Simulation summary

At the DFT-PBEsol level, Cr1 Hf4 N3 (space group P6₃/mmc) shows a ΔH_f of -1.3 eV per atom.
At the HSEsol level, the (010) facet of Sc6 Sn1 Zn5 (space group Cmmm) (21.3 Å thick) shows a work function φ of 3.9 eV.